Q: What does r2SCAN+rVV10 give for a small hole polaron in As₄Si₂Sr₃ (space group C2/c) (remark: no self-trapped carrier was found)?
A: The E_ST is 0.00 eV.

Task: estimate the r2SCAN+rVV10 result for an excess electron self-trapped as a small polaron in barium tritelluride (space group P-42₁m) (remark: no self-trapped carrier was found).
Answer: E_ST 0.00 eV

Task: estimate the DFT (r2SCAN) result for a self-trapped hole in HfO2 (space group Pca21).
Answer: E_ST 0.57 eV, height of the level above the top of the valence band 1.63 eV, energy cost of the lattice distortion 1.06 eV and hopping barrier 0.04 eV

Task: estimate the DFT (r2SCAN) result for an excess electron self-trapped as a small polaron in AlCu₂InSe₄ (space group I-42m) (remark: no self-trapped carrier was found).
Answer: E_ST 0.00 eV

Task: estimate the DFT (r2SCAN) result for an excess electron self-trapped as a small polaron in ordered GaAs₀.₂₅P₀.₇₅ (space group P-43m) (remark: no self-trapped carrier was found).
Answer: E_ST 0.00 eV

Task: estimate the r2SCAN+rVV10 result for a small hole polaron in GeSc₂Te₄ (space group C2/m) (remark: no self-trapped carrier was found).
Answer: E_ST 0.00 eV

Task: estimate the r2SCAN+rVV10 result for a self-trapped electron in C10H8CdN6S2 (space group Cmce).
Answer: E_ST 0.27 eV, level position below the CBM 0.73 eV and energy cost of the lattice distortion 0.46 eV

Task: estimate the DFT (r2SCAN) result for an excess electron self-trapped as a small polaron in Ca₂Ge₃O₈ (space group C2/m).
Answer: E_ST 0.02 eV, level position below the CBM 1.85 eV and energy cost of the lattice distortion 1.83 eV

Task: estimate the r2SCAN+rVV10 result for a small hole polaron in Au₃K₃Sb₂ (space group R-3m) (remark: no self-trapped carrier was found).
Answer: E_ST 0.00 eV

Task: estimate the DFT (r2SCAN) result for an excess electron self-trapped as a small polaron in Ag₂CdO₄ (space group I4₁/a) (remark: no self-trapped carrier was found).
Answer: E_ST 0.00 eV

Q: What does DFT (r2SCAN) give for an excess electron self-trapped as a small polaron in ceria (cerium(IV) oxide) (space group Fm-3m)?
A: The E_ST is 0.26 eV, the level position below the CBM is 0.69 eV, the energy cost of the lattice distortion is 0.43 eV and the hopping barrier is 0.10 eV.

Q: What does DFT (r2SCAN) give for a small hole polaron in distrontium stannate (space group Cmce)?
A: The E_ST is 0.72 eV, the height of the level above the top of the valence band is 2.08 eV, the energy cost of the lattice distortion is 1.36 eV and the hopping barrier is 0.19 eV.